DFT results

ordered TiSi0.5Ge0.5 in P-6m2 was studied in DFT (LDA) (remark: doubtful), where its DOS near EF (about ±0.2 eV) equals 0.507 states/eV per atom.

Within DFT (r2SCAN), Zn4Sn4SbP7 in P1 is found to have a mean bond length at the P site for 4-fold coordination of 2.463 Å.

An isolated sheet of ordered GeTe0.25Se0.75 was studied in PBE0@PBE, where its VBM depth below vacuum equals 4.86 eV.

The (001) surface of Ti3CN2 in Immm (4.5 Å film) was studied in WC, where its WF equals 2.93 eV.